Calculated properties

r2SCAN+D4 run on ScAsTe in Pnma finished: shear modulus = 50 GPa, Young's modulus = 123 GPa